Simulation summary

| Compound | Symmetry | Case | Method | Result |
|---|---|---|---|---|
| Pb$_3$Ti$_2$SnO$_9$ | Cm | -2% [001] uniaxial strain | BLYP | elastic strain energy 1.533 meV/atom; σ$_{uniaxial}$ (tensile > 0) -1.625 GPa |
| Ga2PAs | Cm | +2.4% biaxial strain in the (010) plane | GFN1-xTB (tight binding) | elastic strain energy 10.45 meV/atom; ⟨σ$_∥$⟩ (tension positive) 2.774 GPa |
| LiLaV2O7 | I-4m2 | +3% uniaxial strain along [110], other dimensions held | DFT (PBEsol) | elastic strain energy 7.492 meV/atom; σ$_{uniaxial}$ (tensile > 0) 7.038 GPa |
| MnCoNi$_6$ | P4/mmm | biaxially strained by +4.5% in the (001) plane, cell otherwise fixed | MACE-MPA-0 (machine-learned potential) | elastic strain energy 53.30 meV/atom; ⟨σ$_∥$⟩ (tension positive) 14.93 GPa |
| NbCoTe$_2$ | - | 2D sheet, in-plane strain: -1%, biaxial | MACE-MPA-0 (machine-learned potential) | elastic strain energy 2.400 meV/atom; mean in-plane 2D stress (positive = tensile) -1.258 N/m |
| LiHg$_3$ | P6$_3$/mmc | (0001) biaxial strain, ε = +2.4% | PET-OMat-S (machine-learned potential) | elastic strain energy 2.197 meV/atom; ⟨σ$_∥$⟩ (tension positive) 0.538 GPa |
| ordered Ge$_{0.5}$Si$_{0.5}$O$_2$ | Cmmm | +4.5% shear, axes [010] and [100] | DFT (PBE) | elastic strain energy 4.765 meV/atom; shearing stress (τ) 3.853 GPa |
| ordered Na$_{0.5}$Li$_{0.5}$Ta$_{0.5}$Nb$_{0.5}$O$_3$ | R3 | (0001) biaxial strain, ε = +1.2% | PET-MAD-S 1.6+D3(BJ) (machine-learned potential) | elastic strain energy 2.382 meV/atom; ⟨σ$_∥$⟩ (tension positive) 2.714 GPa |